* an adlayer of atomic O on Ru(10-15), 1.35 nm² cell: RPBE//rev-vdW-DF2 mean formation energy per adsorbate (0.7 per nm², against O2(g)) -2.82 eV, mean formation energy per adsorbate (3.0 per nm², against O2(g)) -2.69 eV, mean formation energy per adsorbate (5.9 per nm², against O2(g)) -2.32 eV, mean formation energy per adsorbate (8.9 per nm², against O2(g)) -2.11 eV, mean formation energy per adsorbate (11.8 per nm², against O2(g)) -1.92 eV, mean formation energy per adsorbate (13.3 per nm², against O2(g)) -1.82 eV
* an adlayer of atomic Cl on Si-terminated TaSi2(10-12), 1.53 nm² cell: r2SCAN+rVV10//rev-vdW-DF2 (remark: not checked against measurements; the surface itself rearranges; at best metastable in rev-vdW-DF2) mean formation energy per adsorbate (9.2 per nm², against Cl2(g)) -2.10 eV
* Si-terminated IrSi(011) surface with adsorbed I atoms (lattice axes b < a < c), 1.57 nm² cell: rev-vdW-DF2 (remark: not checked against measurements) mean formation energy per adsorbate (0.6 per nm², against I2(g)) -1.44 eV, mean formation energy per adsorbate (2.5 per nm², against I2(g)) -1.44 eV, mean formation energy per adsorbate (3.8 per nm², against I2(g)) -1.45 eV, mean formation energy per adsorbate (5.1 per nm², against I2(g)) -1.46 eV, mean formation energy per adsorbate (6.4 per nm², against I2(g)) -1.36 eV, mean formation energy per adsorbate (7.6 per nm², against I2(g)) -1.31 eV
* an adlayer of CHC on Si-terminated hexagonal MoSi2(10-11), 1.07 nm² cell: RPBE//rev-vdW-DF2 (remark: not checked against measurements; lies above a mixture of thinner and denser layers in rev-vdW-DF2) mean formation energy per adsorbate (5.6 per nm², against CH4(g) and H2(g)) 3.61 eV
* OH adsorbed on Hf/N-terminated HfN(100), 1.03 nm² cell: optB88-vdW//rev-vdW-DF2 (remark: not checked against measurements; the program warned about an electronic state) mean formation energy per adsorbate (1.0 per nm², against H2O(g) and H2(g)) -1.88 eV, mean formation energy per adsorbate (3.9 per nm², against H2O(g) and H2(g)) -2.00 eV, mean formation energy per adsorbate (5.8 per nm², against H2O(g) and H2(g)) -1.99 eV, mean formation energy per adsorbate (7.8 per nm², against H2O(g) and H2(g)) -2.00 eV, mean formation energy per adsorbate (9.7 per nm², against H2O(g) and H2(g)) -1.98 eV, mean formation energy per adsorbate (11.7 per nm², against H2O(g) and H2(g)) -1.87 eV
* layer of C adatoms on the Si-terminated (10-12) surface of NbSi2, 1.53 nm² cell: RPBE//rev-vdW-DF2 (remark: not checked against measurements; the surface itself rearranges) mean formation energy per adsorbate (2.0 per nm², against CH4(g) and H2(g)) 2.23 eV, mean formation energy per adsorbate (3.9 per nm², against CH4(g) and H2(g)) 2.37 eV, mean formation energy per adsorbate (10.4 per nm², against CH4(g) and H2(g)) 2.57 eV
* CH-covered Rh(111), 1.01 nm² cell: optB88-vdW//rev-vdW-DF2 mean formation energy per adsorbate (1.0 per nm², against CH4(g) and H2(g)) 0.66 eV, mean formation energy per adsorbate (4.0 per nm², against CH4(g) and H2(g)) 0.70 eV, mean formation energy per adsorbate (6.0 per nm², against CH4(g) and H2(g)) 0.74 eV, mean formation energy per adsorbate (7.9 per nm², against CH4(g) and H2(g)) 0.79 eV, mean formation energy per adsorbate (9.9 per nm², against CH4(g) and H2(g)) 0.93 eV, mean formation energy per adsorbate (11.9 per nm², against CH4(g) and H2(g)) 1.05 eV
* Al(CH3)/RuAl(100) adlayer system with Al termination, 1.07 nm² cell: rev-vdW-DF2 (remark: not checked against measurements) mean formation energy per adsorbate (0.9 per nm², against Al(s), CH4(g) and H2(g)) 1.08 eV, mean formation energy per adsorbate (4.7 per nm², against Al(s), CH4(g) and H2(g)) 0.25 eV, mean formation energy per adsorbate (6.5 per nm², against Al(s), CH4(g) and H2(g)) 0.24 eV, mean formation energy per adsorbate (8.4 per nm², against Al(s), CH4(g) and H2(g)) 0.39 eV, mean formation energy per adsorbate (9.3 per nm², against Al(s), CH4(g) and H2(g)) 0.48 eV
* adlayer of dmap on Ni(111), 1.32 nm² cell, dmap: 1-dimethylamino-2-propoxide: rev-vdW-DF2 (remark: not checked against measurements; a forced packing, past saturation) mean formation energy per adsorbate (4.5 per nm², against CH4(g), H2O(g), NH3(g) and H2(g)) 4.42 eV
* an adlayer of atomic F on Al/Rh-terminated RhAl(110), 1.01 nm² cell: optB88-vdW//rev-vdW-DF2 (remark: not checked against measurements; the surface itself rearranges; may be far too high, as forms that rebuild the surface were set aside) mean formation energy per adsorbate (11.9 per nm², against F2(g)) -3.66 eV
* N adatoms on the mixed Ru–Si-terminated (110) surface of CsCl-type RuSi, 0.97 nm² cell: rev-vdW-DF2 (remark: not checked against measurements; the surface itself rearranges) mean formation energy per adsorbate (6.2 per nm², against N2(g)) -0.06 eV, mean formation energy per adsorbate (8.2 per nm², against N2(g)) -0.04 eV, mean formation energy per adsorbate (12.3 per nm², against N2(g)) 0.04 eV, mean formation energy per adsorbate (14.4 per nm², against N2(g)) 0.15 eV, mean formation energy per adsorbate (16.5 per nm², against N2(g)) 0.22 eV
* adlayer of MeCp on Al/Sc-terminated Al3Sc(111), 1.16 nm² cell: r2SCAN+rVV10//rev-vdW-DF2 (remark: not checked against measurements; a forced packing, past saturation) mean formation energy per adsorbate (4.3 per nm², against CH4(g) and H2(g)) 6.86 eV